Simulation summary

According to HSE06-D3(BJ)//r2SCAN+rVV10, the reaction Zr(CH3CN)* + CH3CN(g) → Zr(CH3CN)2* at a top Zr atom (originally bonded to 6 F; already out on the surface, 6.4 Å from its lattice site) on fluorinated monoclinic ZrO2(-111), with 18.0 F per nm² (in a rebuilt form of the surface, 1.33 nm² cell) (remark: not checked against measurements; a state may be metastable; includes a rearrangement of the surface; the surface has many rebuilt forms, and lower ones may exist; the surface is metastable, as it has a lower form) has a reaction energy of the ligand's uptake of -1.34 eV.